Calculated properties

Calculations on Ga_Cu⁰ in GaCuPdO4 [Imma, #74] (28-atom supercell, elemental reference states) with r²SCAN yield a formation energy E_f of -2.02 eV. With PET-MAD-S 1.6 (machine-learned potential), we obtain for V_Pd⁰ in Cu4Pd2Ca2P5 [I4/mmm, #139] (26-atom supercell, elemental reference states) a formation energy E_f of 0.89 eV. With PET-MAD-S 1.6 (machine-learned potential), we obtain for a neutral In vacancy (site 1 of 2) in In3Sn [P4/mmm] (32-atom cell, In-rich) a formation energy E_f of 0.16 eV. With HSE, we obtain for O_i⁰ in InPd14Mg [P4/mmm, #123] (32-atom supercell, elemental reference states) (remark: doubtful: it includes the strain energy of another functional's geometry) a formation energy E_f of 1.02 eV. With GGA-PBEsol, we obtain for V_Pt⁰ in InPdPtY [P63mc, #186] (32-atom supercell, elemental reference states) a formation energy E_f of 2.00 eV. With GGA-PBEsol, we obtain for Ta_Pt⁰ in Pt2FeTa [I4/mmm, #139] (36-atom supercell, elemental reference states) a formation energy E_f of 1.71 eV. With GGA-PBEsol, we obtain for Sc_Zr⁰ in ZrScS [P4/nmm, #129] (24-atom supercell, elemental reference states) a formation energy E_f of -0.21 eV. With DFT-LDA, we obtain for Te_Ti⁰ in ordered Zr0.5Ti0.5Te2 [P2/m, #10] (24-atom supercell, elemental reference states) a formation energy E_f of 3.26 eV. With r²SCAN, we obtain for V_Mn⁰ (site 1 of 2) in MnYGeO5 [P-1, #2] (32-atom supercell, elemental reference states) a formation energy E_f of 6.66 eV. Calculations on V_Cd⁰ (next to 3 S and 1 Se) in Cd3SSe2 [P63mc, #186] (48-atom supercell, elemental reference states) with GGA-PBEsol yield a formation energy E_f of 3.64 eV. With BLYP, we obtain for V_La⁰ (site 1 of 2) in Pt4La3Ge2 [C2/m, #12] (27-atom supercell, elemental reference states) (remark: doubtful: it includes the strain energy of another functional's geometry) a formation energy E_f of 3.26 eV. Calculations on V_Pd⁰ (next to 4 Pd and 8 Pt) in Pd3Pt4Ir [C2/m, #12] (32-atom supercell, elemental reference states) with mBEEF (remark: doubtful: it includes the strain energy of another functional's geometry) yield a formation energy E_f of 1.10 eV.